formula & functional & remark & rate per path of descending the step by a hop (25 °C) [s⁻¹] & rate per path of descending the step by a hop (100 °C) [s⁻¹] & rate per path of descending the step by a hop (250 °C) [s⁻¹] & rate per path of descending the step by a hop (400 °C) [s⁻¹] \\
\hline
a single Rh adatom at a B step (with a triangular microfacet) of Ir(111) & transition-state theory on RPBE with r2SCAN+rVV10's prefactor & the same calculation in r2SCAN+rVV10 missed its lab check on barriers & 230000 & 5.6e+06 & 2.2e+08 & 1.6e+09 \\
isolated Mg adatom at the A step of stepped Ti(0001) (square microfacet) & transition-state theory on RPBE with PBEsol's prefactor & the same calculation in r2SCAN+rVV10 missed its lab check on barriers & 3.8 & 960 & 530000 & 1.7e+07 \\
isolated Sb adatom at the A step of stepped Pt(111) (square microfacet) & transition-state theory on RPBE with PBEsol's prefactor & the same calculation in r2SCAN+rVV10 missed its lab check on barriers & 870 & 67000 & 9.5e+06 & 1.5e+08 \\
adsorbed Ti monomer at a type-B step (triangular microfacet) on Ag(111) & transition-state theory on r2SCAN+rVV10 & this method missed its lab check on barriers; the adatom is metastable, as it's lower once it enters or rearranges the surface & 250 & 24000 & 4.5e+06 & 8.1e+07 \\
isolated Fe adatom at the A step of stepped Au(111) (square microfacet) & transition-state theory on r2SCAN+rVV10 & this method missed its lab check on barriers; the adatom is metastable, as it's lower once it enters or rearranges the surface & 31000 & 1.3e+06 & 8.8e+07 & 9.2e+08 \\
single Al atom adsorbed at a close-packed step of W(110) & transition-state theory on RPBE with r2SCAN+rVV10's prefactor & the same calculation in r2SCAN+rVV10 missed its lab check on barriers & 0.045 & 32 & 56000 & 3.5e+06 \\
single Co atom adsorbed at a close-packed step of Nb(110) & transition-state theory on PBEsol & the same calculation in r2SCAN+rVV10 missed its lab check on barriers; functionals disagree on its spin & 1.3e-09 & 2.4e-05 & 1.8 & 890 \\